Simulation summary

Within HSE06 hybrid DFT, a (11-20)-oriented surface of BaVF6 (#166) (7.4 Å thick) is found to have a surface energy of 0.17 J/m².
A Zn-for-Al substitution (site 3 of 3) in Ga2Al3BAs6 (#8) (1-in-18 replacement) was studied in optPBE-vdW (remark: doubtful: it includes the strain energy of another functional's geometry), where its substitution energy equals 1.01 eV.
A (11-20)-oriented surface of PdAuSnBi (#156) (4.3 Å thick) was studied in r2SCAN meta-GGA, where its density of states within about 0.2 eV of the Fermi level equals 0.495 states/eV per atom.
Pd4Co3NiGe4 (#121) was studied in DFT (PBEsol), where its volume equals 13.2 Å³ per atom.
An Au-for-Ge substitution in alpha-PbO2-type GeO2 (1-in-16 replacement) was studied in DFT (PBEsol), where its net spin moment of the cell equals 1 μB and its largest spin moment on one atom equals 0.383 μB.
A nanosheet of LiCrBr4 (#10) (1 ML) was studied in rVV10, where its electron affinity equals 5.42 eV.
A P-for-O substitution (5-fold site) in Ca2ZrO4 (#55) (1-in-16 replacement) was studied in DD-PBE0, where its calculated gap between filled and empty levels equals 2.321 eV, its net spin moment of the cell equals 1 μB and its largest spin moment on one atom equals 0.523 μB.
Within DFT (PBEsol), La2Y4Li5Ag (#139) is found to have a density of states within about 0.4 eV of the Fermi level of 1.193 states/eV per atom and an energy of mixing from LaY2Ag3 and LaY2Li3 in the P4/mmm structure of -16.72 meV/atom.
Within r2SCAN meta-GGA, a (001)-oriented surface of TlMnCl3 (#62) (21.7 Å thick) is found to have a largest spin moment on one atom of 4.534 μB.
A Ru-for-Fe substitution in FeCo4 (#164) (25% Ru-doped) was studied in DFT (PBEsol) (remark: doubtful: the cells may be in different spin or electronic states, so their differences needn't come from the stated change), where its density of states within about 0.4 eV of the Fermi level equals 1.241 states/eV per atom, its spin polarisation near the Fermi level equals -18.39 %, its net spin moment of the cell equals 28.21 μB and its largest spin moment on one atom equals 2.278 μB.
Within HSE06 hybrid DFT, a (110)-oriented surface of TiNi2Ga (#123) (4.3 Å thick) is found to have a work function of 4.32 eV.
Within DFT (PBEsol), PdPt7Zn3 (#8) is found to have a density of states within about 0.4 eV of the Fermi level of 0.805 states/eV per atom and an energy of mixing from Pd8Zn3 and Pt8Zn3 in the C2/m structure of -5.340 meV/atom.
Sc2Pd2Ga (#71) was studied in r2SCAN meta-GGA, where its density of states within about 0.4 eV of the Fermi level equals 0.635 states/eV per atom.
Cs4Ca4AsPSb2 (#107) was studied in r2SCAN-L (remark: doubtful), where its hole mass (harmonic mean over directions) equals 1.979 m_e.
An Au-for-Ru substitution (site 3 of 3) in Mo2Ru5 (#166) (20% Au-doped) was studied in v2-sregTM, where its density of states within about 0.4 eV of the Fermi level equals 0.950 states/eV per atom.
Within DFT (PBEsol), Na substituting for Zr in Zr2InN (P63/mmc) (1 in 16) is found to have a density of states within about 0.4 eV of the Fermi level of 0.361 states/eV per atom.
Within HSE06 hybrid DFT, a Sc-for-Hf substitution in HfV2O7 (#205) (1-in-4 replacement) is found to have a substitution energy of 3.67 eV.
A (100)-oriented surface of K2CaBr4 (#12) (18.3 Å thick) was studied in HSE06 hybrid DFT, where its mean distance to the nearest neighbour equals 3.023 Å, its distance between the film's outermost nuclei equals 16.40 Å and its shortest distance between two atoms equals 2.860 Å.
Within r2SCAN meta-GGA, a (100)-oriented surface of La2Zn2In (#127) (14.4 Å thick) is found to have a density of states within about 0.2 eV of the Fermi level of 0.807 states/eV per atom.
A (10-10)-oriented surface of Y3NiZn2Al3 (#189) (12.0 Å thick) was studied in SevenNet-0 (machine-learned potential), where its surface energy equals 1.02 J/m².
Within DFT (PBEsol), a Li-for-Ga substitution in YAu2Ga2 (#139) (1-in-10 replacement) is found to have a density of states within about 0.4 eV of the Fermi level of 0.441 states/eV per atom.
Within DFT-LDA, a (110)-oriented surface of Sc3In2Te6 (#12) (11.9 Å thick) is found to have an ionization potential of 4.97 eV.
The (110) surface of BaPdIn (C2/m) (8.8 Å film) was studied in PET-OMat-S (machine-learned potential), where its surface energy equals 0.66 J/m².
Within HSE06 hybrid DFT, a Se-for-Te substitution in Y2BiTe (#166) (1-in-7 replacement) is found to have a density of states within about 0.4 eV of the Fermi level of 0.360 states/eV per atom.